DFT results

Task: estimate the RPBE//r2SCAN+rVV10 result for the reaction GeCl4(g) → GeCl3* + Cl* (dissociative adsorption; GeCl3 goes to the Sn atom and Cl to the Ge atom) at neighbouring atoms of two dimers in one row (bare Ge and bare Sn) on otherwise H-saturated Ge(001)(2×1) (in-plane supercell area 2.56 nm²) (remark: not checked against measurements).
Answer: energy of adsorption before reaction, with negative values for bound states 0.41 eV and energy change on going from the separated reactants to the product -1.33 eV

Q: What does HSE06 give for a substitutional W dopant (W(Si)) in Si (charge -1, spin 1/2, about D2d symmetry, nucleus: Si with 3 Si at 2.35 to 2.36 Å and 1 W at 2.41 Å, 2.41 Å from the atom with the most spin, mean of 4 alike) (remark: the isotropic part lacks core polarization)?
A: The isotropic hyperfine interaction with the ²⁹Si nucleus is 40.4 MHz and the axial component b of the ²⁹Si hyperfine tensor (A∥ = a + 2b) is 0.81 MHz.

Task: estimate the HSE06 ΔSCF on r2SCAN geometries result for an O atom (neighbours Ga at 1.84 Å (which has 4 O), Ga at 1.86 Å (4 O), Zn at 2.01 Å (4 O); 2.18 Å from the defect) at an O vacancy (charge +2; the missing O was bonded to 2 Ga and 1 Zn; nearest metals Ga at 2.0 Å, Ga at 2.3 Å, Ga at 2.6 Å, Zn at 2.7 Å and In at 3.4 Å) in amorphous indium gallium zinc oxide with an atomic ratio of In:Ga:Zn = 1:4:1 (remark: not checked against measurements; a learned potential made the glass; includes a lasting rearrangement of the glass; without the cell's charged background, about 0.2 eV higher per unit of positive charge).
Answer: O 1s core-level binding energy shift relative to the O average in the defect-free film 0.43 eV

Q: What does DD-r2SCAN give for Cl on O's site next to Sr on Zr's site in monoclinic ZrO2 [P21/c] (in its lowest form at each charge) (remark: not checked against measurements)?
A: The defect relaxation volume in charge state -2 at EF = E_VBM is 18.6 Å³ and the relaxation volume at charge -2, Fermi level at the bottom of the conduction band is 18.0 Å³.

Q: What does r2SCAN give for an O atom (bonded to 1 In, 1 Ga and 1 Zn; to 1 In, 1 Ga and 2 Zn without the defect; 3.20 Å from the defect) at an O vacancy with one H 3.7 Å away (charge -1; as H on metal; the missing O was bonded to 1 In, 1 Ga and 2 Zn; the metals nearest to the vacant site are Zn at 1.6 Å, In at 2.0 Å, In at 2.2 Å, Zn at 2.3 Å and Ga at 3.0 Å) in amorphous In-Ga-Zn oxide (In:Ga:Zn = 4:2:3) (remark: such values missed their lab check; a learned potential made the glass; it may ionize in a larger cell; metals trap two of the electrons, and in HSE06 such forms are almost never as stable as charge +1)?
A: The ¹⁷O C_Q is 3.29 MHz and the quadrupole asymmetry parameter η is 0.57.

Q: What does ωB97M-V/SMD//B3LYP-D4 with no outer waters give for aqueous [Al(C2H4NO2)(H2O)4]²⁺ (octahedral, singlet, ligand bound by 1 amine N and 1 carboxyl O; ligand, in any protonation state: glycinate)?
A: The Wiberg bond order between aluminum and the coordinated carboxyl oxygen is 0.45, the WBI(Al–N_amine) is 0.37, the minimum Al–water Wiberg bond order is 0.36 and the WBI_max(Al–OH₂) is 0.37.

Task: estimate the PBEsol result for the band of the skeletal bend at CH bonded to two C and Hf (the lower in wavenumber of 2 such; 4 modes per cell) at the reacting site after the step O-H* + HfCp2Cl2 → O-Hf(C5H5)2Cl* + HCl on α-cristobalite SiO2(101) surface with 4.9 single silanol groups per nm² (1.6 nm² per periodic cell) (remark: such values missed their lab check in r2SCAN+rVV10; the product may have lower forms).
Answer: harmonic band position averaged over modes with intensities as weights 612 cm⁻¹

Task: estimate the HSE06 result for the Y–F complex (Y(Hf)–F(O)) in ordered Hf0.5Zr0.5O2 [Pc, No. 7] (polar orthorhombic phase, Hf and Zr in alternate (001) planes, charge -1, spin 1/2, on the O site with 1 Hf and 2 Zr at a mean 2.11 Å, about C1 symmetry, nucleus: Zr with 7 O at 2.07 to 2.21 Å, 3.31 Å from the atom with the most spin) (remark: not checked against measurements; this charge is never the stable one).
Answer: quadrupole interaction constant eQV_zz/h for zirconium-91 12.1 MHz and η 0.63

Task: estimate the rev-vdW-DF2 result for bond cleavage in HCOOH* to yield HCOO* and H* on Ru(10-15) with an acetylacetonate adlayer of 1.8 ligands nm⁻² (1.69 nm² cell, acac: acetylacetonate) (remark: not checked against measurements).
Answer: ΔE of reaction with adsorbates at infinite separation -1.16 eV

Q: What does r2SCAN+rVV10 give for the reaction SnH3* + H* → SnH2* + H2(g) (elimination from an adsorbed fragment; the group's H leaves with the other site's H) at two bonded surface atoms (Ge-SnH3 and Ge-H) on otherwise H-terminated Si(110) (A_cell = 1.25 nm²)?
A: The Δμz per cell at the TS relative to the surface before reaction (z along the outward normal) is 0.20 e Å, the Hirshfeld charge on the reacting Ge atom in the transition state is -0.03 e and the Hirshfeld charge on the reacting Sn atom in the transition state is 0.38 e.

Task: estimate the ωB97M-V/SMD//B3LYP-D4 result for the cleavage of the Sn–O bond of the tin silicate cluster model Sn(OH)3-OSi(OH)3 by HF2⁻ in water (3 additional explicit water molecules, 1 M etchant, pathway in which the metal first binds the incoming group) (remark: this method missed its lab check; includes the metal's uptake of water; the metal may hold too few waters; forms with a further bridge, which can be much lower, were left out).
Answer: Gibbs free energy of association of the separated reactants into the reactant complex at 25 °C -55.8 kJ mol⁻¹, Gibbs free energy of TS2 (Sn–F bond formation and 2 H transfers) relative to the separated reactants at 25 °C -35.5 kJ mol⁻¹, free energy of intermediate 2, with the bond unbroken and a new non-aqua ligand on the metal centre, relative to the isolated reactants at 25 °C -77.4 kJ mol⁻¹ and Gibbs free energy change from the isolated reactants to transition state 3 (tin–oxygen bond scission) at 25 °C -58.0 kJ mol⁻¹

Task: estimate the r2SCAN result for an In atom (bonded to 6 O; 3.58 Å from the defect) at interstitial H (charge -1; as H on metal; nearest metals In at 1.9 Å, In at 1.9 Å, Ga at 3.2 Å, Ga at 3.3 Å and Ga at 3.3 Å) in amorphous indium gallium zinc oxide with an atomic ratio of In:Ga:Zn = 3:1:1 (remark: such values missed their lab check, which had only other elements; a learned potential made the glass; usually not the lowest form at this charge).
Answer: ¹¹⁵In quadrupolar coupling constant C_Q 221 MHz and quadrupole asymmetry parameter η 0.64